| Crystal | Space group | System | Functional | Result |
|---|---|---|---|---|
| Nb$_{2}$IrCo$_{3}$ | R$\bar{3}$m, No. 166 | - | PBEsol | V/N 13 A^3/atom |
| K$_{2}$HgGeSe$_{4}$ | I$\bar{4}$2m, No. 121 | (100)-oriented surface, film 4.0 angstroms in thickness | HSE06 | IP 5.8 eV |
| SnGe$_{5}$Si$_{2}$ | P3m1, No. 156 | As$_\text{Si}$ center (site 3 of 4), 6.25% As-doped | r2SCAN | density of states within about 0.4 eV of the Fermi energy 0.126 states/eV per atom |
| Sr$_{2}$ZnPBi | P$\bar{1}$, No. 2 | - | PBEsol | computed widest gap in the density of states around E$_{F}$ 0.233 eV; computed HOMO-LUMO gap 0.233 eV |